First-principles data

Task: estimate the transition-state theory on RPBE with r²SCAN+rVV10's prefactor result for a single adatom of Co at a step of type A (square microfacet) on Ir(111) (remark: the same calculation in r2SCAN+rVV10 missed its lab check on barriers).
Answer: single-path rate of terrace migration by hopping at 25 °C 7.5e+08 s⁻¹, single-path rate of terrace migration by hopping at 100 °C 3.8e+09 s⁻¹, single-path rate of terrace migration by hopping at 250 °C 2.4e+10 s⁻¹ and single-path rate of terrace migration by hopping at 400 °C 6.7e+10 s⁻¹